Calculated properties

## Al$_{2}$BiLaO$_{6}$ [P4$_{2}$/mcm]
HSE06 results
remark: doubtful: it includes the strain energy of another functional's geometry
energy relative to the ordered I$\bar{4}$2m structure: 3.676 meV per atom